Crystal, Symmetry, Case, Theory, Remark, Result
β-gallium oxide, C2/m, "substitutional Se on the O site, on the O site with 3 Ga neighbours at a mean 1.91 Å, net spin 1 μB at charge +1 and 0 μB at charge 0", DD-r2SCAN + one-dimensional multiphonon theory with HSE06 coupling, "one charge is never the lowest (negative U); the host also self-traps holes; from an extrapolated curve; such values missed their lab check badly, and real capture can be far faster", "hole trapping cross-section at 300 K, direct multiphonon mechanism, trap charge 0 before capture 2.5e-18 cm²"
rutile TiO2, P42/mnm, "Os on Ti's site, net spin 1 μB at charge -1 and 0 μB at charge -2", r2SCAN + one-dimensional multiphonon theory with HSE06 coupling, "the spin is unsure; depends on the cell's size; other routes probably dominate; such values missed their lab check badly, and real capture can be far faster", "direct nonradiative multiphonon electron capture cross section at T = 300 K, initial charge state -1 1.3e-18 cm²"
m-hafnium oxide, -, "N–N complex (N_O–N_O), on the O site with 4 Hf neighbours at a mean 2.20 Å and the O site with 4 Hf neighbours at a mean 2.20 Å, net spin 0 μB at charge 0 and 1 μB at charge -1, in a metastable form at charge 0", DD-r2SCAN + one-dimensional multiphonon theory with HSE06 coupling, "one charge is never the lowest (negative U); a lower electronic state was found; the carrier changes its orbital on the way; the host also self-traps holes; other routes probably dominate; such values missed their lab check badly, and real capture can be far faster", "hole trapping cross-section at 300 K, direct multiphonon mechanism, trap charge -1 before capture 2.4e-20 cm²"
wurtzite gallium nitride, -, "Fe–vacancy complex (Fe_Ga–Vac_N), net spin 5 μB at charge +3 and 4 μB at charge +2, in a metastable form at charge +2", HISS + one-dimensional multiphonon theory with HSE06 coupling, "other routes probably dominate; the repulsion is overstated; such values missed their lab check badly, and real capture can be far faster", "hole trapping cross-section at 300 K, direct multiphonon mechanism, trap charge +2 before capture 2.7e-21 cm²"
baddeleyite (zirconia), -, "N interstitial defect, net spin 0 μB at charge +3 and 1 μB at charge +2", HSE06 + one-dimensional multiphonon theory, "the host also self-traps holes; the repulsion is overstated; such values missed their lab check badly, and real capture can be far faster", "hole trapping cross-section at 300 K, direct multiphonon mechanism, trap charge +2 before capture 9.4e-20 cm²; hole trapping cross-section at 150 K, direct multiphonon mechanism, trap charge +2 before capture 4.4e-21 cm²; hole trapping cross-section at 450 K, direct multiphonon mechanism, trap charge +2 before capture 3.6e-19 cm²; nonradiative hole capture coefficient at 300 K, direct multiphonon emission, for a centre initially in charge state +2 6e-13 cm³/s; activation energy of the hole capture cross section near 300 K for charge state +2 0.10 eV"
diamond cubic Si, Fd-3m, "Al on Si's site next to interstitial C, net spin 1 μB at charge 0 and 0 μB at charge -1, in a metastable form at charge -1", HISS + one-dimensional multiphonon theory with HSE06 coupling, "such values missed their lab check badly, and real capture can be far faster", "direct nonradiative multiphonon electron capture cross section at T = 300 K, initial charge state 0 5.1e-15 cm²"
4H-SiC, P63mc, "Cl on C's site next to interstitial H, on the quasi-cubic site of C, net spin 1 μB at charge +1 and 0 μB at charge 0, in a metastable form at charge 0", HISS + one-dimensional multiphonon theory with HSE06 coupling, "depends on the cell's size; near or past the s-wave limit, so it only shows fast capture; such values missed their lab check badly, and real capture can be far faster", "direct nonradiative multiphonon electron capture cross section at T = 300 K, initial charge state +1 2.3e-13 cm²"
C, Fd-3m, "S on C's site next to interstitial H, net spin 0 μB at charge +1 and 1 μB at charge 0", DD-r2SCAN + one-dimensional multiphonon theory with HSE06 coupling, "from an extrapolated curve; other routes probably dominate; such values missed their lab check badly, and real capture can be far faster", "direct nonradiative multiphonon electron capture cross section at T = 300 K, initial charge state +1 1.3e-19 cm²"